Calculations on VZrS2Se2 in C2/m with HSE06 yield a calculated bandgap energy of 0.00 eV.
With PET-OMAD-S (machine-learned potential), we obtain for BaZnInGa2 in Imm2 (remark: without LO-TO splitting) a highest Γ-point phonon frequency of 185 1/cm.
Calculations on Y4HfNi5 in P4/mmm with TASK yield a calculated bandgap energy of 0.00 eV.
Calculations on Hf3PdO in Cmcm with HISS yield a N(E) within ~0.2 eV of EF of 0.400 states/eV per atom.
Calculations on AgAl3Bi2Se2 in P-4m2 with HSE06 yield a V/N of 28.4 Å3/atom.
Calculations on V2Sn2S7Se in P3m1 with optB86b-vdW yield a N(E) within ~0.4 eV of EF of 0.401 states/eV per atom, a spin polarization near the Fermi level of 77.38 % and a highest spin moment of any atom of 1.130 Bohr magnetons.
With vdW-DF3-opt1, we obtain for NbMoRuNi in F-43m a N(E) within ~0.2 eV of EF of 1.374 states/eV per atom and an average Fermi velocity of 2.194 10⁵ m/s.
Calculations on Cd4ZnSTe4 in R3m with PBEsol yield an E_form of -0.40 eV atom⁻¹.
With PET-OMat-S+D3(BJ) (machine-learned potential), we obtain for ZrSn2S2Se4 in Cm (at 1 GPa) a V/N of 23.7 Å3/atom.
Calculations on Sb2As2Se3Te3 in R3m with MACE-MPA-0+D3(BJ) (machine-learned potential) (remark: without LO-TO splitting) yield a highest Γ-point phonon frequency of 201 1/cm.
With MACE-MPA-0 (machine-learned potential), we obtain for Ta3MgN in Cmcm a G_VRH of 35.12 GPa, a Hill Young's modulus EH of 98.42 GPa, a Poisson's ratio (Voigt–Reuss–Hill average) of 0.401, an aggregate compressional wave velocity VP of 4.154 km s⁻¹, a vt (polycrystal) of 1.688 km s⁻¹ and a θD from elastic constants of 227.4 K.
With r2SCAN, we obtain for Cu3Au-type PdCu3 (uniaxial strain ∥ [110]: -0.75%) a strain energy Es of 0.389 meV atom⁻¹ and a uniaxial stress (tension positive) of -1.269 GPa.
Calculations on La2S2Te in I4/mmm with PET-OMAD-S (machine-learned potential) yield a V/N of 29.4 Å3/atom.
Calculations on Zr4Ru2NiGa in R-3m (uniaxial strain ∥ [0001]: +0.8%) with PBEsol yield a V/N of 17.1 Å3/atom.
With PBEsol, we obtain for Ga5N3Sb2 in R3m an E_form of -0.23 eV atom⁻¹.
With SG4, we obtain for Ba3SiO in Imma (remark: without LO-TO splitting) a highest Γ-point phonon frequency of 310 1/cm.